DFT-r2SCAN gives an O atom (bonded to 2 Ga and 1 Zn; 2.77 Å from the defect) at interstitial H (charge -1; as a hydroxyl; nearest metals Zn at 2.5 Å, Ga at 2.6 Å, In at 2.7 Å, Zn at 2.8 Å and Ga at 3.0 Å) in low-density amorphous InGaZnO4 (5.53 g/cm³) (remark: such values missed their lab check; a learned potential made the glass; the structure isn't a minimum in HSE06; metals trap two of the electrons, and in HSE06 such forms are almost never as stable as charge +1; includes a lasting rearrangement of the glass) a quadrupole coupling C_Q of ¹⁷O of 5.05 MHz and a field-gradient asymmetry η of 0.69.

DFT-HSE06 predicts that C_i in beta-N4Si3 (charge 0, spin 1, about Cs symmetry, nucleus: N with 3 Si at 1.72 to 1.74 Å, 4.03 Å from the atom with the most spin, mean of 2 alike) has a net p spin on the atom (in its PAW sphere) of 0.009 electrons.

DFT-HSE06 predicts that B_Ga–H_i in ZB AsGa (in its lowest form at each charge) has a transition level above valence band (+1/0) of 0.42 eV, a pressure coefficient of the transition level's height above the valence band (+1/0) of 15 meV/GPa and a pressure coefficient of the transition level's depth below the conduction band (+1/0) of 103 meV/GPa.

B2GP-PLYP-D3(BJ)//ωB97X-D3(BJ) gives gaseous BrF3 (name: bromine trifluoride) (remark: not checked against measurements) a vertical ionization energy of 12.17 eV, an adiabatic ionization energy of 12.07 eV, a vertical electron affinity of 1.50 eV, an adiabatic electron affinity of 3.29 eV and an anion vertical detachment energy of 5.18 eV.

PBEsol on HSE06 geometries gives a vacancy of C next to a vacancy of Si in 4H-SiC in P63mc (4H polytype, charge -3, spin 1/2, on the hexagonal site of C and the quasi-cubic site of Si, about Cs symmetry, nucleus: Si with 3 C at 1.87 to 1.90 Å, with the most spin) (remark: the isotropic part lacks core polarization) an isotropic ²⁹Si hyperfine coupling a of -325 MHz and an axial ²⁹Si hyperfine coupling b (A∥ = a + 2b) of -41.2 MHz.

rev-vdW-DF2 gives CHC(ads) → C2(ads) + H(ads) on the Mo(321) surface a C-H distance in the transition state (breaking bond) of 1.43 Å, a magnitude of the transition state's imaginary frequency (rigid slab) of 921 cm-1, a net Bader charge on the adsorbate in the transition state of -1.57 e and a zero-point correction to the forward barrier of -0.12 eV.

harmonic transition-state theory on rev-vdW-DF2 predicts that AlCl* dissociation to Al* and Cl* on the Rh(111) surface (remark: this method missed its lab check on barriers) has a log10 of the forward rate constant in s⁻¹ (200 °C) of 2.8, a log10 of the forward rate constant in s⁻¹ (300 °C) of 4.4, a log10 of the forward rate constant in s⁻¹ (400 °C) of 5.6, a log10 of the backward rate constant in s⁻¹ (300 °C, per site at unit coverages) of 9.6 and a log10 of the reaction probability per collision from the gas (300 °C) of 0.0.

r²SCAN+rVV10 predicts that the reaction HfCp(NMe2)3 → Hf(C5H5)(NMe2)2* + NMe2* (opening one of the surface's Si-O bonds; HfCp(NMe2)3 = (cyclopentadienyl)tris(dimethylamido)hafnium) on amorphous SiO2 slab bearing 4.1 surface Si-CH3 groups per nm² (1.45 nm² cell) (remark: may include the release of crowding strain; one patch of a glass that a learned potential made; the slab may have a lower form) has a length of the new Hf-O bond in the product of 1.97 Å and a length of the new N-Si bond in the product of 1.69 Å.

harmonic transition-state theory on r²SCAN+rVV10//rev-vdW-DF2 predicts that the SiCl2F2(a) → SiClF2(a) + Cl(a) step on the C49-TiSi2(021) slab terminated by Si (bulk cell with a < c < b) (remark: the same calculation in rev-vdW-DF2 missed its lab check on barriers; the saddle is mainly another motion than the bond's breaking) has a log10 of the forward rate constant in s⁻¹ (200 °C) of 6.4, a log10 of the forward rate constant in s⁻¹ (300 °C) of 7.3, a log10 of the forward rate constant in s⁻¹ (400 °C) of 8.0, a log10 of the backward rate constant in s⁻¹ (300 °C, per site at unit coverages) of -2.8 and a log10 of the reaction probability per collision from the gas (300 °C) of -6.4.

ωB97M-V//r²SCAN+rVV10 predicts that AlMe2(OiPr) adsorbed on Si(100)-(2×1), with one OH and one H on each dimer, and every OH on the same side of the row (coverage 0.85 per nm², intact) (remark: not checked against measurements; counts from the monomer, though the vapour can be largely dimers) has an adsorption energy (negative if bound) of -1.76 eV.

harmonic transition-state theory on RPBE//rev-vdW-DF2 predicts that Ta(NH2)Cl5* dissociation to Ta(NH)Cl5* + H* over ε-TaN(10-11) with N termination has a log10 of the forward rate constant in s⁻¹ (200 °C) of 8.0, a log10 of the forward rate constant in s⁻¹ (300 °C) of 8.9, a log10 of the forward rate constant in s⁻¹ (400 °C) of 9.5 and a log10 of the backward rate constant in s⁻¹ (300 °C, per site at unit coverages) of -3.3.

r²SCAN-D4//ωB97X-D3(BJ) predicts that the gas-phase dissociative ionization e⁻ + SnH2(OH2) → SnH(OH2) + H⁺ + 2 e⁻ (remark: not checked against measurements) has a thermochemical threshold energy at 0 K of 16.29 eV.